r²SCAN+rVV10 run on Rb2TaTe3 (P-1) finished: average Rb Bader charge = 0.81 e, average Ta Bader charge = 1.26 e, average Te Bader charge = -0.96 e
r²SCAN+rVV10 run on rhombohedral VRb₃Te₃Se (R3m) finished: average Rb Bader charge = 0.79 e, average V Bader charge = 1.28 e, average Te Bader charge = -0.92 e, average Se Bader charge = -0.90 e
r2SCAN run on orthorhombic Sc₂GeAs (Cmcm) finished: average Sc Bader charge = 1.58 e, average Ge Bader charge = -1.39 e, average As Bader charge = -1.77 e
r²SCAN+rVV10 run on C24H18N4O6PdS2 (P-1) finished: average N Bader charge = -1.35 e, average H Bader charge = 0.10 e, average Pd Bader charge = 0.85 e, average C Bader charge = 0.18 e, average O Bader charge = -1.33 e, average S Bader charge = 3.15 e
r²SCAN+U run on trigonal Sn₂FeSr₃O₉ (P-3m1) finished: average Sr Bader charge = 1.64 e, average Fe Bader charge = 2.01 e, average Sn Bader charge = 2.60 e, average O Bader charge = -1.35 e
r2SCAN run on trigonal Ce₂ONSe (P3m1) finished: average Ce Bader charge = 2.03 e, average O Bader charge = -1.30 e, average N Bader charge = -1.56 e, average Se Bader charge = -1.20 e
r2SCAN run on monoclinic Al₁₁PdLa (C2/m) finished: average La Bader charge = 1.29 e, average Pd Bader charge = -2.69 e, average Al Bader charge = 0.13 e
r²SCAN+rVV10 run on orthorhombic Sn₂BaTe₃ (Pmc2₁) finished: average Ba Bader charge = 1.36 e, average Sn Bader charge = 0.64 e, average Te Bader charge = -0.88 e